Simulation summary

compound	symmetry	case	method	result
A15 Ti3Ir	-	-	WC	average DOS within approximately ±0.2 eV of the Fermi level 1.363 states/eV per atom
PtIrSi	#129	-	HISS+SOC	average DOS within approximately ±0.2 eV of the Fermi level 0.289 states/eV per atom
HfZr2WN4	#10	-	rMS-RPBEl	average DOS within approximately ±0.2 eV of the Fermi level 0.320 states/eV per atom
YNi4Al	#65	-	PBEsol	average DOS within approximately ±0.2 eV of the Fermi level 0.560 states/eV per atom; G_H 74.34 GPa; E_VRH 192.1 GPa; Poisson's ratio ν_H in the Hill approximation 0.292; polycrystalline P-wave velocity 5.964 km/s; polycrystalline transverse sound velocity 3.232 km/s
LaYPtCu	#38	-	HSE06	average DOS within approximately ±0.2 eV of the Fermi level 0.611 states/eV per atom; mean Fermi speed 4.601 10⁵ m/s
In2NSb	#160	-	PBEsol	average DOS within approximately ±0.2 eV of the Fermi level 0.395 states/eV per atom
Ca3Zn2Ga	#123	biaxial ε_∥ = +0.5%, (100) plane	PBEsol	average DOS within approximately ±0.2 eV of the Fermi level 0.528 states/eV per atom; ΔE vs. the undeformed cell 0.198 meV/atom; average in-plane stress (σ_xx + σ_yy)/2 (tensile > 0) 0.338 GPa
In2Ga2N3As	Pmm2	-	AM05	average DOS within approximately ±0.2 eV of the Fermi level 0.107 states/eV per atom
BaSr3Zn2	P4mm	-	HSE06	average DOS within approximately ±0.2 eV of the Fermi level 0.838 states/eV per atom
V2MoCr	Fm-3m	-0.75% uniaxial strain along [110]	r²SCAN	average DOS within approximately ±0.2 eV of the Fermi level 0.838 states/eV per atom; mean Fermi speed 5.097 10⁵ m/s
ZrNi4Ag	F-43m	+1.2% biaxial strain in the (001) plane	HSE06	average DOS within approximately ±0.2 eV of the Fermi level 0.396 states/eV per atom
Zn5Ag	#123	-	r²SCAN	average DOS within approximately ±0.2 eV of the Fermi level 0.265 states/eV per atom; isotropically averaged Drude plasma energy 9.297 eV; basal-plane Drude plasma energy ħω_p 9.454 eV; bare c-axis plasma frequency ω_p,c 8.975 eV; mean ρ_0 × λ over crystal directions 8.056 10⁻¹⁶ Ω m²; ρλ figure of merit for basal-plane transport 7.854 10⁻¹⁶ Ω m²
Zr6C2B	P-31m	-	HSE06	average DOS within approximately ±0.2 eV of the Fermi level 0.442 states/eV per atom
NbMo5	#65	lattice fixed to that of VMo5	PBEsol	average DOS within approximately ±0.2 eV of the Fermi level 0.515 states/eV per atom; isotropically averaged Drude plasma energy 8.075 eV; mean ρ_0 × λ over crystal directions 6.839 10⁻¹⁶ Ω m²
LaGa3Al4	#123	-	LDA	average DOS within approximately ±0.2 eV of the Fermi level 0.408 states/eV per atom
Zr2VAl3	#166	uniaxial strain ε = +2.4% along [0001]	MS2	average DOS within approximately ±0.2 eV of the Fermi level 0.708 states/eV per atom; degree of spin polarisation around E_F 0.43 %; largest single-site spin moment (m_max) 1.304 μB